Simulation summary

* Ca4In [I4/m]: HSE06 (remark: doubtful) density of states within about 0.2 eV of the Fermi energy 0.708 states/eV per atom
* Rh3PtAl4 [P4/mmm]: HSE06 density of states within about 0.2 eV of the Fermi energy 0.263 states/eV per atom
* Ti3Mo3Sb2 [R32]: r²SCAN+SOC density of states within about 0.2 eV of the Fermi energy 0.532 states/eV per atom
* MoTa2W3 [P-3m1]: HSE06 density of states within about 0.2 eV of the Fermi energy 0.403 states/eV per atom
* MoZn [P21/m]: r²SCAN-L density of states within about 0.2 eV of the Fermi energy 0.441 states/eV per atom, average Fermi velocity 4.181 10⁵ m/s
* Ti5In [P-62m], +0.5% biaxial strain in the (0001) plane: PBEsol density of states within about 0.2 eV of the Fermi energy 0.928 states/eV per atom, elastic strain energy 0.603 meV/atom, ⟨σ∥⟩ (tension positive) 1.089 GPa
* L12 TiIr3 [Pm-3m], +2% biaxial strain in the (001) plane: TPSS density of states within about 0.2 eV of the Fermi energy 0.669 states/eV per atom, average Fermi velocity 4.805 10⁵ m/s
* TiVC [Cmmm]: LDA density of states within about 0.2 eV of the Fermi energy 0.589 states/eV per atom
* diamond-cubic Ge [Fd-3m]: PBEsol density of states within about 0.2 eV of the Fermi energy 0.018 states/eV per atom, isotropic shear modulus μ (Hill approximation) 47.99 GPa, Hill Young's modulus EH 116.4 GPa, c11 114.7 GPa, c12 43.96 GPa, c44 58.87 GPa [experiment: shear modulus = 54.5 GPa (isotropic aggregate from single-crystal data), Young's modulus = 128 GPa, C11 = 124 GPa (diamond, 298 K, ultrasound), C12 = 48.3 GPa (diamond, 300 K), C44 = 66.66 GPa (single crystal, 298 K)]
* Sc3MoSn2N2 [P3m1]: BEEF-vdW density of states within about 0.2 eV of the Fermi energy 0.369 states/eV per atom
* InAlO3 [Pm-3m]: LDA density of states within about 0.2 eV of the Fermi energy 0.284 states/eV per atom
* La2Ni3Ge [P-6m2], -1% (0001) biaxial strain: MS0 density of states within about 0.2 eV of the Fermi energy 0.685 states/eV per atom, elastic strain energy 2.091 meV/atom, ⟨σ∥⟩ (tension positive) -1.909 GPa
* TaNbV3 [Cm], 12 GPa: r2SCAN density of states within about 0.2 eV of the Fermi energy 1.387 states/eV per atom
* Sc2HfN2 [Immm]: PBEsol density of states within about 0.2 eV of the Fermi energy 0.505 states/eV per atom, isotropic shear modulus μ (Hill approximation) 110.9 GPa, Hill Young's modulus EH 272.7 GPa, free-carrier plasma energy averaged over all directions 4.214 eV, ρ0λ averaged over transport directions 12.63 10⁻¹⁶ Ω m², isotropic Poisson ratio (VRH) 0.230
* TiSSe [P21/m]: optB86b-vdW density of states within about 0.2 eV of the Fermi energy 0.230 states/eV per atom
* InScCu2O2Te2 [P4mm], at 5 GPa: LAK density of states within about 0.2 eV of the Fermi energy 0.212 states/eV per atom